{"formula": "tetragonal GaIrBa₂N", "sg": "P4/mmm, tetragonal", "xc": "DFT-r2SCAN", "length of lattice vector a [Å]": 5.870, "lattice parameter c [Å]": 3.748}